DFT results

Within DFT-r2SCAN, cesium calcium lead fluoride (Cs3Ca2PbF9) [P-3m1, trigonal] is found to have a mean electron effective mass of 1.20 electron masses.
BaCuSnAs2 [C2/m] was studied in r2SCAN+rVV10, where its plasma frequency equals 2.34 eV, its rms Fermi velocity equals 3.45 ×10⁵ m/s, its resistivity times mean free path equals 34.8 ×10⁻¹⁶ Ω m², its lowest plasma frequency equals 1.79 eV, its highest plasma frequency equals 2.91 eV and its resistivity times mean free path along best axis equals 23.7 ×10⁻¹⁶ Ω m².
Within r2SCAN+U, TiV3Sb2(PO4)6 [P1, triclinic] is found to have a site moments (Ti) of 0.70 μB.
Y4AuC2Sb [P-6m2] was studied in DFT-r2SCAN, where its states at the Fermi level equals 0.46 per eV per atom.